First-principles data

Compound, Symmetry, System, Theory, Remark, Result
Pb1 Pt1(101̄0) surface, P6₃/mmc, 7.5 Å thick, SevenNet-0 (machine-learned potential), -, surface energy 0.49 J/m²
Br1 Cl5 Rb2 Sn2, Cmmm, -, PET-OMat-S (machine-learned potential), -, volume 36.3 Å³ per atom
Heusler NbRu₂Al(110) surface, -, 4.4 Å thick, PW91, -, density of states within about 0.2 eV of the Fermi level 0.828 states/eV per atom
ScCdSn, P-62m, -, r2SCAN, doubtful: it includes the strain energy of another functional's geometry, formation energy -0.34 eV per atom
Ge1 Si1 W1, Cmcm, "As substitutional on Si, 1 of 12 replaced", vdW-DF-cx, -, density of states within about 0.4 eV of the Fermi level 0.221 states/eV per atom
alpha-Li₂O(111) surface, -, 13.2 Å thick, r2SCAN, -, electron affinity 0.66 eV
Ir1 Ni2 Si4 Zr1, Pm, -, PET-OMat-S (machine-learned potential), -, bulk modulus 152 GPa
Ga2AlPAs2, P3m1, "(11-20) surface, 6.0 Å film", PBE+D3(BJ), -, ionization energy 5.19 eV
Co1 Cu1, -, "(112̄0)-oriented film, ≈7 Å thick, Co → Ru substitution at the outermost Co sites", PBEsol, -, spin polarisation near the Fermi level -40.17 %; largest spin moment on one atom 1.803 μB
corundum-type In2O3, R-3c, "(0001) surface, 4.8 Å film", PBE, doubtful: it includes the strain energy of another functional's geometry, surface energy 1.11 J/m²
N2 Si1 Zn1, R3m, -, LDA, -, shear modulus (Hill average) 93.68 GPa; Young's modulus (Hill average) 242.7 GPa; elastic constant C11 345.2 GPa; elastic constant C12 130.3 GPa
C15 CaPt₂, -, -, PW91, -, density of states within about 0.4 eV of the Fermi level 0.580 states/eV per atom
Nb2BP, P63/mmc, -, PET-MAD-S 1.6 (machine-learned potential), -, elastic constant C44 178.0 GPa; Poisson's ratio (Hill average) 0.219; longitudinal speed of sound in a polycrystal 7.430 km/s; transverse speed of sound in a polycrystal 4.455 km/s; elastic Debye temperature 606.4 K
Sc3AlGa2N6, C2/m, -, RPBE, -, electron effective mass 0.32 electron masses
C3 Si4 Sn1, Cm, -, rev-vdW-DF2, -, density of states within about 0.4 eV of the Fermi level 0.164 states/eV per atom
β-Ga2Se3, Cc, "neutral Se vacancy (site 2 of 3), 30-atom cell, Ga-rich", PET-OMat-S (machine-learned potential), -, formation energy 0.44 eV